Q: What does PBE0-D3(BJ)/SMD//B3LYP-D4 with 12 explicit outer waters give for the aqueous equilibrium [Co(H3SiO4)(H2O)5]⁺ + H3SiO4⁻ ⇌ [Co(H3SiO4)2(H2O)4] + H2O (ligand, in any protonation state: silicate) (remark: the same calculation in ωB97M-V/SMD missed its lab check; the method's mean absolute error on like measurements is 2.2 log units)?
A: The log10 of the association constant at 25 °C is 4.6.

Task: estimate the PBEsol result for anatase-type TiO2 ((100) film at -2% biaxial strain, space group Imma, the ideal anatase cell's axes, single domain at 0 K and fixed strain) (remark: the same calculation in r2SCAN+rVV10 missed its lab check).
Answer: out-of-plane dielectric constant between fields of ±1 MV/cm 85.1, induced OOP polarization at a bias field of 1 MV/cm 7.45 μC/cm2 and capacitive energy density at 1 MV/cm (E ⊥ film plane) 3.65 J/cm³

Q: What does PBE0-D3(BJ)/SMD//B3LYP-D4 give for the splitting of Si(OH)2F-OSi(OH)3 (SiO2 model cluster) at the Si–O bond by H2O2 (its O–O bond remaining unbroken) under aqueous conditions (explicit solvation by 3 further H2O, 1 mol dm⁻³ etchant, by an associative mechanism) (remark: this method missed its lab check)?
A: The reactant-complex free energy at 25 °C, referenced to the free reactants is 4.5 kJ mol⁻¹, the ΔG at 25 °C from the separated reactants to the first transition state (Si–O bond formation with hydrogen transfer) is 44.4 kJ mol⁻¹, the Gibbs free energy at 25 °C of adduct intermediate Int1 referenced to the infinitely separated reactants is 44.0 kJ mol⁻¹, the relative Gibbs energy of TS2 (hydrogen transfer, 25 °C, separated reactants as zero) is 70.2 kJ mol⁻¹, the relative free energy at 25 °C of the adduct formed as the second intermediate, with the sum of the isolated reactants set to zero is 72.6 kJ mol⁻¹ and the free energy of the third transition state (Si-O bond breaking) with respect to the isolated reactants at 25 °C is 77.8 kJ mol⁻¹.

Q: What does PW6B95-D3(BJ)//ωB97X-D3(BJ) give for the ligand redistribution RhCl(PF3)2(g) + Al(CH3)3(g) → Rh(CH3)(PF3)2(g) + Al(CH3)2Cl(g) (remark: not checked against measurements)?
A: The H(TS) − ΣH(isolated starting reactants) at 298 K for step 1 of 2 on the singlet path is -138.4 kJ mol⁻¹.

Q: What does HSE06 ΔSCF on r2SCAN+rVV10 geometries give for a surface O atom (bonded to H and Hf, and to Hf of the adsorbate; donating an H bond to O; 0.3 Å above the adsorbate-free surface's top heavy atom) beside intact adsorbed Hf(OMe)4 on hydroxylated monoclinic HfO2(-111) surface (2.3 terminal OH/nm², 2.3 bridging OH/nm²) (adsorbed at a surface density of 0.76 × 10¹⁴ per cm²) (remark: its lab check passed, but had no case like this; a bond of the surface opens)?
A: The O 1s core-level binding energy (CLBE, from the surface's pre-adsorption vacuum level, aligned to one measured peak) is 536.54 eV and the O 1s CLS relative to the substrate component is 1.35 eV.

Q: What does scalar-relativistic MP2 give for an isolated neutral Rb–I atom pair (head-on approach along the lowest potential curve found, at the stated c.m. energy) (remark: not checked against measurements)?
A: The distance of closest approach at 1000 eV is 0.699 Å and the distance of closest approach at 3000 eV is 0.4902 Å.

Task: estimate the ωB97M-V//ωB97X-D3(BJ) result for gaseous LaMeCl2 (name: dichloro(methyl)lanthanum).
Answer: C 2p contribution to the orbital from which the electron is removed in vertical ionisation 69 %, La 5d contribution to the orbital from which the electron is removed in vertical ionisation 11 %, C 2s contribution to the orbital from which the electron is removed in vertical ionisation 4 % and rms radius of the orbital vacated by ionization without geometry relaxation 1.6 Å

Q: What does RPBE + harmonic transition-state theory on rescaled rev-vdW-DF2 geometries and vibrations give for inward migration of F at the Mo3Si(110) surface with Si termination (1.5 F atoms/nm², from the lowest-energy site within 2.15 Å below the surface to the lowest-energy site at a depth of 2.15–4.3 Å) (remark: not checked against measurements)?
A: The log₁₀ rate constant (s⁻¹) at 200 °C is 6.8, the log₁₀ rate constant (s⁻¹) at 300 °C is 7.8 and the log₁₀ rate constant (s⁻¹) at 400 °C is 8.5.

Q: What does r2SCAN-D4//ωB97X-D3(BJ) give for gaseous Mn(OH) (name: hydroxomanganese) (remark: the quintet is spin-contaminated, so the true gap may differ much)?
A: The quintet electronic energy relative to the septet is 0.71 eV.

Q: What does r2SCAN give for a C-for-O substitution complexed with a C-for-O substitution in beta-Ga2O3 [C2/m, No. 12] (charge +2, at a 3-fold site of O, C1 symmetry, local vibrational mode: the only one, mainly a stretch of C-C)?
A: The modal KE fraction on the other defect C is 0.51 and the KE(C)/KE(mode) for one of the defect's two C atoms is 0.49.

Task: estimate the PW6B95-D3(BJ)//ωB97X-D3(BJ) result for the gas-phase reaction Si(CH3)3(N(CH3)2) + Si(OH)(OSiH3)3 → Si(CH3)3(OSi(OSiH3)3) + HN(CH3)2 (second reactant: a molecular model of a lone silanol; surface modeled: silica) (remark: not checked against measurements).
Answer: heat of reaction ΔH at 298 K -80.3 kJ mol⁻¹

Task: estimate the r2SCAN+rVV10 result for the reaction WCl5 → WCl4* + Cl* (dissociative adsorption) on adsorbate-free Ir(111) (A = 1.02 nm² per surface cell).
Answer: transition-state Bader charge of the reacting W atom 1.81 e and transition-state Bader charge of the reacting Cl atom -0.41 e

Task: estimate the r2SCAN result for H at an interstitial site complexed with a Cl-for-S substitution in 2H-MoS2 [P6_3/mmc, No. 194] (2H polytype, at the measured lattice, charge 0, Cs symmetry, atom: the defect's H, with 1 Mo and 1 Cl as neighbours).
Answer: on-site force constant along the stiffest axis (all other atoms fixed) 16.7 eV/Å², on-site IFC (intermediate axis, other atoms fixed) 1.93 eV/Å², on-site force constant along the softest direction (all other atoms fixed) 1.39 eV/Å² and H − D isotopic difference in harmonic zero-point vibrational energy (ZPVE) 62 meV

Task: estimate the PBE0-D3(BJ) on r2SCAN+rVV10 geometries result for the reaction Si-O + HBr → Si-Br + H-O of one molecule with one Si-O bond in organosilicate glass (SiCOH) with two methyl groups to three Si (modelled as Si27C18O45H54) (at the bond with the lowest transition state found) (remark: barely checked against measurements; the glass is a bond-switching model; probably about 0.2 eV too low, to judge by coupled cluster on molecules).
Answer: activation energy relative to the molecule's lowest-energy state next to the bond 0.84 eV

Task: estimate the rev-vdW-DF2//r2SCAN+rVV10 result for the ligand transfer F* + AlCl(CH3)2 → Cl* + AlF(CH3)2, which hands Cl to a top Si atom (originally bonded to 3 O and 1 F) on amorphous SiO2 with 4.1×10¹⁴ F atoms/cm² (surface area of 1.45 nm² per cell) (remark: r2SCAN+rVV10 missed its lab check on barriers; a higher saddle may lie on the way; one patch of a glass that a learned potential made).
Answer: activation energy from the adsorbed state 0.96 eV, transition-state energy relative to the separated reactants 0.31 eV and max_(i<j) (E_j − E_i) along the reaction path, including desorption 0.96 eV

Q: What does r2SCAN+rVV10//rev-vdW-DF2 give for the reaction Ru(PhEt)(chd)(g) + 22 O3(g) → Ru(s) + C6H6(g) + 8 CO2(g) + 22 O2(g) + 6 H2O(g) (PhEt: ethylbenzene, chd: 1,3-cyclohexadiene) (remark: this method missed its lab check, putting depositions too far uphill)?
A: The reaction energy (electronic) is -85.16 eV, the reaction free energy at 200 °C with each gas at 1 bar is -94.62 eV, the reaction free energy at 300 °C with each gas at 1 bar is -96.66 eV and the reaction free energy at 400 °C with each gas at 1 bar is -98.66 eV.

Task: estimate the PBEsol result for Ba5Al5Sn [P-6m2] (r2SCAN structure).
Answer: G/A (ballistic) across (0001) 0.174 ×10¹⁵ S/m², G/A (ballistic) across (10-10) 0.157 ×10¹⁵ S/m², G/A (ballistic) across (11-20) 0.164 ×10¹⁵ S/m² and G/A (ballistic) across (10-11) 0.175 ×10¹⁵ S/m²

Task: estimate the r2SCAN result for an In atom (bonded to 6 O; 2.49 Å from the defect) at interstitial H (charge -1; as a hydroxyl; nearest metals In at 2.5 Å, Zn at 2.7 Å, In at 2.7 Å, In at 2.8 Å and In at 3.1 Å) in amorphous In-Ga-Zn oxide (In:Ga:Zn = 3:1:1) (remark: not checked against measurements; a learned potential made the glass; it may ionize in a larger cell; metals trap two of the electrons, and in HSE06 such forms are almost never as stable as charge +1; includes a lasting rearrangement of the glass; without the cell's charged background, about 0.2 eV higher per unit of positive charge; with the core hole its sign may differ).
Answer: initial-state In 1s core-level binding energy shift relative to the In average in the defect-free film -0.15 eV and defect-induced initial-state shift in the In 1s binding energy of the same atom -0.44 eV

Q: What does transition-state theory on r2SCAN+rVV10 give for tricarbonyl(cycloheptatriene)molybdenum adsorbed on bare (001) face of TiSi2 in the C54 structure (Strukturbericht notation) (A = 1.57 nm² per cell) (remark: not checked against measurements; a lower, reacted state exists; includes a rearrangement of the surface; the adsorbed molecule has a nearly broken bond; the slab has a lower form)?
A: The Arrhenius activation energy for molecular desorption (250 °C) is 3.20 eV, the log10 of the desorption prefactor of the molecularly adsorbed species in s⁻¹ at 250 °C is 20.1, the lg(k_des/s⁻¹), molecular desorption, T = 150 °C is -18.0, the lg(k_des/s⁻¹), molecular desorption, T = 250 °C is -10.7, the lg(k_des/s⁻¹), molecular desorption, T = 350 °C is -5.8 and the lg(k_des/s⁻¹), molecular desorption, T = 450 °C is -2.2.

Task: estimate the ωB97X-D3(BJ) result for gaseous Al(nBu)Cl2⁺ (doublet, cation of: butyldichloroaluminium).
Answer: zero-point energy 3.379 eV

Task: estimate the r2SCAN+rVV10 + harmonic transition-state theory on rescaled rev-vdW-DF2 geometries and vibrations result for outward diffusion of N at the Al/Sc-terminated Al3Sc(111) surface (the most weakly bound atom of an adsorbed layer of 4.6 N atoms/nm² (4 per cell), with the others left on the surface, from its most stable site 2.15 to 4.3 Å deep to that up to 2.15 Å deep) (remark: not checked against measurements).
Answer: log₁₀ rate constant (s⁻¹) at 200 °C 1.0, log₁₀ rate constant (s⁻¹) at 300 °C 3.1 and log₁₀ rate constant (s⁻¹) at 400 °C 4.6

Q: What does r2SCAN+rVV10//rev-vdW-DF2 give for the reaction NbI* + H* → Nb* + HI* on Si-terminated NbSi2(10-12) (remark: this method puts whole depositions too far uphill; the surface itself rearranges)?
A: The reaction energy with each species adsorbed separately is 2.38 eV.

Task: estimate the r2SCAN+rVV10 result for ZrO2 + 6.25 at.% Gd (cation basis), orthorhombic Pbca, antipolar, with 1.56% of O sites empty to balance the dopant charge (in-plane lattice fixed to the polar phase's (111) plane at -3% biaxial strain, most stable orientation of this phase, one Zr30Gd2O63 special quasirandom structure).
Answer: volume per cation site 33.14 Å³ and average in-plane normal stress, (σ_1 + σ_2)/2, tension positive -11.2 GPa

Q: What does ωB97M-V//ωB97X-D3(BJ) give for the ligand redistribution MoF6(g) + BCl3(g) → MoClF5(g) + BCl2F(g) (remark: not checked against measurements)?
A: The H(TS) − ΣH(isolated starting reactants) at 298 K for step 2 of 2 on the singlet path is 36.9 kJ mol⁻¹.

Q: What does r2SCAN on HSE06 geometries give for a Mo substitutional in diamond cubic Si (charge -1, spin 1/2, about D2d symmetry, nucleus: Si with 4 Si at 2.35 to 2.36 Å, 4.51 Å from the atom with the most spin, mean of 8 alike) (remark: the isotropic part lacks core polarization)?
A: The ²⁹Si a_iso is 2.54 MHz and the ²⁹Si dipolar hyperfine coupling T (A∥ = a_iso + 2T) is -0.24 MHz.

Task: estimate the B3LYP-D4/C-PCM result for the third transition state in the aqueous cleavage of the Si-O bond of Si(OH)2-O in the ring Si(OH)2O(SiH2O)4 (a cluster model of SiO2) by HF2⁻ (3 further explicit waters, etchant at 1 mol/L, associative path; at this point: Si-O breaks).
Answer: r(Si–O_leaving) 2.239 Å and imaginary frequency (absolute value) 137 cm^-1

Task: estimate the HSE06 result for a C interstitial in 4H-SiC (net spin moment: 2 μB for charge 0, 1 μB for charge -1, metastable defect configuration for charge 0) (remark: such values missed their lab check).
Answer: FWHM at 0 K of the luminescence from hole capture by a centre of charge -1 0.48 eV

Task: estimate the r2SCAN+rVV10 result for the reaction Si-CH3 + H2O → Si-OH + CH4 of one molecule with one Si-CH3 bond in Si40C44H60 model of a-SiC:H at 42 at% H (at one 1.89 Å bond picked for a low product, with the attacked Si bonded to 3 C and 1 Si, and the leaving C to 3 H and 1 Si at angles of 107°, 107° and 119° to the bond) (remark: this method missed its lab check on reaction energies; the glass is a bond-switching model).
Answer: overall reaction energy from the separated molecule and glass to the reacted glass and gaseous by-product (negative if exothermic) -1.33 eV

Q: What does r2SCAN give for Al0.75Sc0.25N (wurtzite), Y content 8.33% of cation sites (unstressed, one Al32Sc12Y4N48 SQS, +P to −P along the lowest unconstrained path located, 48 f.u. switched) (remark: not checked against measurements)?
A: The polarization reversal barrier is 61.9 meV per formula unit.

Q: What does ωB97M-V//ωB97X-D3(BJ) give for the gas-phase dissociation Ca(allyl)⁺ → Ca + allyl⁺ (remark: not checked against measurements)?
A: The fragmentation energy at 0 K is 4.28 eV.

Q: What does RPBE on rescaled rev-vdW-DF2 geometries give for inward migration of N at the RuAl(100) surface with Al termination (1.4 N atoms/nm², from the lowest-energy site within 2.15 Å below the surface to the lowest-energy site at a depth of 2.15–4.3 Å) (remark: not checked against measurements)?
A: The overall activation energy (no ZPE) is 1.68 eV.

Task: estimate the ωB97M-V/SMD//B3LYP-D4 result for the aqueous cleavage of the Si-O bond of Si(OSi(OH)3)(OH)2-OSi(OH)3 (a cluster model of SiO2) by HF with H3O⁺ (associative reaction path, 1 M etchant as a preformed complex, 3 added explicit waters) (remark: this method missed its lab check).
Answer: gas-phase electronic contribution to the activation free energy at 25 °C -91.3 kJ mol⁻¹, implicit solvation term in ΔG‡ (25 °C) 62.0 kJ mol⁻¹, vibrational zero-point term in the activation Gibbs energy at T = 25 °C 20.0 kJ mol⁻¹, thermal enthalpy term ΔH‡_therm of the Gibbs energy of activation at 25 °C -5.2 kJ mol⁻¹ and −TΔS contribution to ΔG‡ at 25 °C 68.8 kJ mol⁻¹